BaCaHfSnO6 (space group I-4) / PBEsol (remark: doubtful) / hole mass (harmonic mean over directions) 1.531 m_e